Calculated properties

PBEsol predicts that WVGe2Si2 (#123) has a bulk modulus of 189 GPa.

MACE-MPA-0 (machine-learned potential) predicts that MoWB4 (#160) has a bulk modulus of 342 GPa.

PBE predicts that Ba2SeS (#123) has a bulk modulus of 39 GPa.

PBEsol gives Mg2PtAg (P4/mmm) a bulk modulus of 94 GPa.